Computed values

| compound | space group | functional | atomic volume [Å³/atom] |
|---|---|---|---|
| La4Ga3FeO12 | P-1 | PET-OMat-S (machine-learned potential) | 12.3 |